Computed values

| Crystal | Case | Functional | Remark | ΔE_diss(0 K) [eV] |
|---|---|---|---|---|
| Br⁻ + CCl2Br dissociation channel of isolated CCl2Br2⁻ | - | ωB97M-V//ωB97X-D3(BJ) | not checked against measurements | 0.40 |
| the gas-phase dissociation Si(vinyl)Cl2⁺ → Si(vinyl)Cl⁺ + Cl | - | ωB97M-V//ωB97X-D3(BJ) | not checked against measurements | 4.69 |
| gas-phase dissociation Cu(thd)⁺ → Cu⁺ + thd | thd: 2,2,6,6-tetramethyl-3,5-heptanedionato | ωB97M-V//ωB97X-D3(BJ) | not checked against measurements; the double hybrid and the other functionals disagree | 3.64 |
| unimolecular decomposition of the free SFCl cation to Cl + SF⁺ | - | ωB97M-V//ωB97X-D3(BJ) | not checked against measurements | 3.35 |